Fe₂BaC₂ (No. 139), +1.5% equibiaxial strain in (001); SOGGA; lowest zone-centre optic mode frequency (negative when imaginary): 93.26 cm⁻¹
Cd4MgS4Se (R3m), +2.4% biaxial strain in the (11-20) plane, other dimensions held; r2SCAN; lowest zone-centre optic mode frequency (negative when imaginary): 30.49 cm⁻¹
CaSrCs₂Br₆ (No. 225); r2SCAN; lowest zone-centre optic mode frequency (negative when imaginary): -27.33 cm⁻¹
Lu₂BaAs₂ (No. 139); PET-MAD-S 1.6 (machine-learned potential); lowest zone-centre optic mode frequency (negative when imaginary): 45.60 cm⁻¹
CdK₂F₆ (No. 225), using the Rb₂CdF₆ cell parameters; LDA; lowest zone-centre optic mode frequency (negative when imaginary): 41.78 cm⁻¹
VZrSi (No. 129); HISS+SOC; lowest zone-centre optic mode frequency (negative when imaginary): 154.7 cm⁻¹
Ti2CuAl (P4/mmm); HSE06; lowest zone-centre optic mode frequency (negative when imaginary): 135.1 cm⁻¹
AlScN₂ (No. 129); PET-OMAD-S (machine-learned potential); lowest zone-centre optic mode frequency (negative when imaginary): 166.1 cm⁻¹
Ga₂Na₅ (No. 166); SevenNet-0 (machine-learned potential); lowest zone-centre optic mode frequency (negative when imaginary): 42.14 cm⁻¹
CdSbP (C2), +0.5% uniaxial strain along [100]; B3LYP; lowest zone-centre optic mode frequency (negative when imaginary): 47.76 cm⁻¹
La2NiZn (Amm2), at 4.5 GPa; r2SCAN; lowest zone-centre optic mode frequency (negative when imaginary): 54.42 cm⁻¹
AgCo7 (P4/mmm); PBEsol; lowest zone-centre optic mode frequency (negative when imaginary): 77.88 cm⁻¹
Ga (gallium) (No. 63); PBEsol; lowest zone-centre optic mode frequency (negative when imaginary): 53.70 cm⁻¹
BiAgSrBa (No. 216), at p = 4 GPa; r2SCAN; lowest zone-centre optic mode frequency (negative when imaginary): 63.78 cm⁻¹
In₄As₂PSb (No. 82), +2% equibiaxial strain in (001); r2SCAN; lowest zone-centre optic mode frequency (negative when imaginary): 54.01 cm⁻¹
chalcopyrite CdGeP2 (I-42d), -3% biaxial strain in the (110) plane; r2SCAN; lowest zone-centre optic mode frequency (negative when imaginary): 60.62 cm⁻¹